formula  space group  functional  refractive index n along [010] at λ = 589 nm  index of refraction for a-polarized light (589 nm)  refractive index n for 589 nm light polarised normal to (001)
Ca2 Cl2 O8 S2  #12  r2SCAN shifted to the HSE06 gap  1.57  1.58  1.69